Calculated properties

## AlHf<sub>2</sub>NbO<sub>8</sub> in I-4
PBEsol results
mean atomic volume: 10.3 Å³ per atom